- Cu2CdSiS3Se (space group #8): PBEsol0 computed smallest direct gap 2.686 eV
- KCN (space group R3m), at 5 GPa: RS-DDH computed smallest direct gap 9.268 eV